According to DFT (LDA), gallium monoselenide (GaSe) (Fm-3m, #225) has a calculated band-gap energy of 0.00 eV. When GaSe (phase not stated) is measured, the band gap is 2.05 eV (298 K).
According to AM05, the Hf-Mn-Ir compound Hf2Mn3Ir (R-3m, #166) (parallel spins) has a DOS near EF (about ±0.2 eV) of 1.208 states/eV per atom, a spin polarisation in the vicinity of the Fermi level of -2.49 % and a maximum site-projected spin moment of 0.597 Bohr magnetons.